First-principles data

formula; system; functional; remark; average bond length dav of K [angstrom]; shortest K–ligand distance [angstrom]; effective number of neighbours coordinating potassium; largest deviation of K from its ideal lattice site [angstrom]; average bond length dav of Ta [angstrom]; shortest Ta–ligand distance [angstrom]
perovskite-structured KTaO3; (001) film at +3% biaxial strain, space group Amm2; r²SCAN+rVV10; not checked against measurements; 2.851; 2.758; 11.8; 0.12; 1.978; 1.906